DFT results

Compound; System; Method; Remark; Arrhenius activation energy of the defect diffusivity (q = +1, 100–400 °C) [eV]; log10 of the diffusion prefactor in cm²/s (charge +1, 100 to 400 °C)
interstitial H in amorphous InGaZnO4 of low density (4.75 g/cm³); 168-atom sample no. 1; HSE06 (relaxed in HSE06) + transition-state theory with r2SCAN prefactors; "a learned potential made the glass; the activation energy is too high, to judge by measurements"; 1.04; -2.0